HSE06 ΔSCF on r2SCAN+rVV10 geometries predicts that an O atom (in C4H10AlO4; bonded to 2 O) of the adsorbed product of the step O-AlMe(OiPr)* + O3 → O-Al(OiPr)(OOOMe)* (earlier: AlMe2(OiPr) monomer binds at O-H and loses Me as CH4) on SiO2(101) (α-cristobalite, single SiOH: 4.9 nm⁻²) (θ = 0.61 nm⁻²) (remark: its lab check passed, but had no case like this; the product may have lower forms; less sure, as electrons probably drifted into a level that the hole pulls down) has an O 1s core-level binding energy (CLBE, from the surface's pre-adsorption vacuum level, aligned to one measured peak) of 540.88 eV and an O 1s binding energy shift relative to the substrate peak of 2.93 eV. r2SCAN+rVV10 predicts that initially clean Ru(0001) after adsorption of 7.9 F atoms per nm² (cell area 0.76 nm²) (remark: this method missed its lab check on level shifts) has an E_vac − E_F of 6.83 eV and a Δφ vs. the unmodified surface of 1.75 eV. r²SCAN gives an O atom (bonded to 1 In, 1 Ga and 1 Zn; 2.59 Å from the defect) at an O vacancy holding one H (charge +1; as H on metal; the missing O was bonded to 2 In and 2 Ga; nearest metals Ga at 1.9 Å, In at 2.2 Å, Ga at 2.6 Å, In at 2.8 Å and In at 3.5 Å) in amorphous InGaZnO4 generated with a cooling rate of 270 K/ps (remark: such values missed their lab check; a learned potential made the glass) an oxygen-17 quadrupolar coupling C_Q of 5.68 MHz and an asymmetry parameter of the nuclear quadrupole interaction of 0.30. optB88-vdW//rev-vdW-DF2 gives Ru(cyclo[C(CHCH3)CHCHCHCH])* → Ru* + cyclo[C(CHCH3)CHCHCHCH]* on Al-terminated RuAl(100) (remark: this method puts whole depositions too far uphill) a surface reaction energy ΔE, each adsorbate in its own cell of 0.46 eV. HSE06 + Boltzmann transport with a constant mean free path gives LaZn2 in Imma (r2SCAN structure, axes a < c < b) (remark: not checked against measurements) an orbital MR (B ⊥ I, Bλ = 100 T nm, three-axis average) of 2.4 %, an orbital MR (B ⊥ I, Bλ = 1000 T nm, three-axis average) of 54 %, a longitudinal orbital MR (three-axis average, field × mean free path = 100 T nm) of 1.3 % and a longitudinal orbital MR (three-axis average, field × mean free path = 1000 T nm) of 27 %. r2SCAN-D4//ωB97X-D3(BJ) gives the gas-phase dissociation ZnH(OEt) → ZnH + OEt (remark: not checked against measurements; a structure keeps a stray imaginary mode) a bond strength (BDE, 0 K) of 3.51 eV. HSE predicts that interstitial H next to interstitial H in A-La2O3 (charge -1, spin 1/2, about C2 symmetry, nucleus: O with 4 La at 2.36 to 2.45 Å and 1 H at 2.46 Å, 2.46 Å from the atom with the most spin, mean of 2 alike) (remark: this charge is never the stable one) has a p-orbital spin population in the atom's PAW sphere of 0.050 electrons. RPBE ΔSCF on r2SCAN+rVV10 geometries gives a surface Mo atom (bonded to O and 10 Mo, and to C of the adsorbate; 1.0 Å below the adsorbate-free surface's top heavy atom) beside reacted GaEt3 (split into C4H10Ga (on O) and C2H5 (on Mo)) on Mo(110)-(2×1) with 0.5 ML of O in threefold hollow sites (θ = 0.89 nm⁻²) (remark: its lab check passed, but had no case like this; other products may be lower) an E_B(Mo 3d5/2) (E_F = 0, calibrated to one experimental line) of 228.13 eV and a Mo 3d5/2 binding energy shift relative to the substrate peak of 0.23 eV. LDA gives SrZrO3 perovskite (biaxially strained (110) film, ε = -2%, Pnma structure, a_pc ≤ b_pc, single domain, clamped (constant strain), T = 0 K) (remark: not checked against measurements) a lowest principal static dielectric constant of 26.1, a middle eigenvalue of ε_static of 28.1 and a largest principal component of the total (electronic + ionic) static dielectric tensor of 31.9. r2SCAN+rVV10 gives a freestanding (100)-oriented tetragonal HfO2 (P42/nmc) thin film with a thickness of 8 cation layers (Miller indices referred to a 3.6 × 3.6 × 5.2 Å cell, 1 HF adsorbed per 37 Å² surface cell on each side) (remark: not checked against measurements) a ΔE_bulk of the parent phase relative to the m-phase (P21/c) of 127.8 meV per cation. ωB97M(2) with measured sublimation enthalpies and rev-vdW-DF2's formation energy of the solid predicts that the reaction Pt(MeCp)(CH3)3(g) + SiH3N(CH3)2(g) → PtSi(s) + cyclo[C(CH2)CHCHCHCH](g) + CH3NCH2(g) + 3/2 C2H4(g) + 4 H2(g) (remark: the same calculation in ωB97M-V missed its lab check) has a reaction enthalpy at 298 K of 1.35 eV. GGA-PBEsol predicts that PdBi in P63/mmc, #194 has an a-axis lattice constant of 4.260 Å and a lattice parameter c of 5.626 Å. As measured, PdBi (P63/mmc) has a = 4.23, c = 5.69 Å (sobolevskite). ωB97M-V//ωB97X-D3(BJ) predicts that the gas-phase dissociation WOS⁺ → WO + S⁺ (remark: not checked against measurements; a ground state's spin is unsure) has an energy change on dissociation at 0 K of 6.62 eV. transition-state theory on r2SCAN+rVV10 gives MoCl5 adsorbed on clean Ir(111) (supercell area of 1.02 nm²) an Arrhenius activation energy for molecular desorption (250 °C) of 4.05 eV, a log10(ν_des / s⁻¹) for desorption of the intact molecule at 250 °C of 19.0, a log10 of the rate constant for non-dissociative desorption in s⁻¹ at 150 °C of -29.2, a log10 of the rate constant for non-dissociative desorption in s⁻¹ at 250 °C of -20.0, a log10 of the rate constant for non-dissociative desorption in s⁻¹ at 350 °C of -13.7 and a log10 of the rate constant for non-dissociative desorption in s⁻¹ at 450 °C of -9.2. transition-state theory on optB88-vdW//r2SCAN+rVV10 gives the reaction HfCl4 → HfCl3* + Cl* at a full inhibitor layer of butylamine (bound by BuNH2 → C4H10N* + ½ H2; 6.1 per nm²) on clean W(110) (1.48 nm² slab cell, gas phase at 10 Pa) (remark: not checked against measurements; a higher saddle may lie on the way; from a constrained structure, not a true saddle; the top may be a constrained point on the way into the layer; with estimated vibrations) an Arrhenius E_a of the reaction from the adsorbed state at 250 °C of 3.46 eV, a decadic logarithm of the rate coefficient in s⁻¹ for reaction out of the adsorbed state at 250 °C of -21.5, a log10 of the reverse rate constant in s⁻¹ at 250 °C of 1.9 and a log10 of the gross forward rate per site in s⁻¹ at 250 °C, not corrected for the reverse reaction of -30.6. ωB97M-V//r2SCAN+rVV10 predicts that SiH3 adsorption on Si(100)-2×1 with a single H on each atom of every dimer (non-dissociative adsorption, θ = 0.85 nm⁻²) (remark: not checked against measurements; a bond of the surface opens) has an E_ad (negative values indicate attraction to the surface) of -0.79 eV.